Computed values

- chalcopyrite beryllium silicon nitride: HSE06 calculated smallest valence-to-conduction band separation at the same k-point 4.87 eV, calculated band gap with SOC 4.87 eV
- Ta2VFe5B2 (P4/mbm): r2SCAN C11 465 GPa, C12 142 GPa, C13 132 GPa, C33 290 GPa, C44 174 GPa, C66 189 GPa
- monoclinic Gd2WO6: r2SCAN hole effective mass along [001] 0.97 m₀
- V2Ga (Cmcm): r2SCAN slope of ln(magnetic moment) vs. ln(volume) 10.4, bulk modulus 141 GPa
- Mg2IrAl (P63/mmc): r2SCAN unscreened Drude ħω_p 5.17 eV, smallest eigenvalue of the unscreened plasma frequency tensor 4.18 eV, first (lowest) plasmon energy 4.17 eV, width of the transparent window on the high-energy side of the plasmon 0.00 eV, solar absorptivity of the opaque material 41 %, VLT (10 nm film) 30 %
- α-PbO2-type calcium chloride: r2SCAN+rVV10 number of 3p electrons per chlorine atom in filled states 5.8, band center ε_3p − E_VBM of occupied Cl states -1.11 eV
- RbLaIn2Br6 (R3): r2SCAN+rVV10 shifted to the HSE06 gap n⊥c (λ = 589 nm) 2.01, c-axis refractive index at 589 nm 1.98
- HfPdAuZn (F-43m): r2SCAN number of 3d electrons per zinc atom in filled states 10, centroid of the occupied Zn 3d PDOS (EF = 0) -7.54 eV